DFT results

Crystal & Symmetry & System & Method & Remark & Result \\
\hline
InSbSe$_{2}$ & R$\bar{3}$m & phosphorus replacing selenium, on 1 of 14 sublattice sites & hybrid DFT (HSE06) & - & calculated E$_{LUMO}$ − E$_{HOMO}$ 0.000 eV \\
InAlPAs & Pmn21 & (100) surface, 4.1 Å film & DFT (r2SCAN) & - & surface energy per unit area 0.63 J/m² \\
ScHfCu(100) surface & P4/nmm & slab thickness = 6.3 Å & DFT (PBEsol) & - & density of states within about 0.2 eV of the Fermi energy 1.393 states/eV per atom \\
Mg$_{6}$Si$_{2}$N & Fm$\bar{3}$m & - & DFT (r2SCAN) & - & a-axis lattice constant 8.462 Å; mass per unit volume 2.368 g/cm³; mean distance to the closest neighbouring atom 2.286 Å; shortest interatomic distance 2.085 Å \\
AgSO$_{4}$ & P$\bar{1}$ & phosphorus replacing sulfur, on 1 of 6 sublattice sites & r2SCAN+rVV10 & doubtful: it includes the strain energy of another functional's geometry & substitution energy E$_{sub}$ -1.89 eV \\
YRh$_{2}$PdGa$_{4}$ & R$\bar{3}$m & neutral gallium-site vacancy (10-fold site), relative to the pure elements, supercell of 32 atoms & DFT (PBEsol) & doubtful & energy of formation 1.45 eV \\
AuAl(100) surface & I4/mcm & slab thickness = 13.1 Å & DFT (r2SCAN) & - & density of states within about 0.2 eV of the Fermi energy 0.254 states/eV per atom \\
Ba$_{2}$SrFeO$_{6}$(100) surface & I4/m & slab thickness = 5.9 Å & PBEsol+DMFT & - & largest long-lived d-shell local moment in the paramagnetic state 2.065 Bohr magnetons; largest instantaneous d-electron local moment 2.544 Bohr magnetons \\